[r2SCAN+D3(BJ)] triclinic C7H11NO5 (P-1, #2), -1% uniaxial strain along [010]: unit cell dimension a = 6.628 Å, cell length b = 6.929 Å, c = 9.758 Å, calculated density = 1.531 g/cm3, mean nearest-neighbour (NN) spacing = 1.093 Å, shortest C–X distance (X in the first shell) = 1.079 Å
[r2SCAN] monoclinic WAg2Ni2 (C2/m, #12), -2% biaxial strain in the (001) plane: unit cell dimension a = 8.543 Å, cell length b = 3.252 Å, c = 6.738 Å, calculated density = 12.04 g/cm3, mean nearest-neighbour (NN) spacing = 2.505 Å, shortest W–X distance (X in the first shell) = 2.462 Å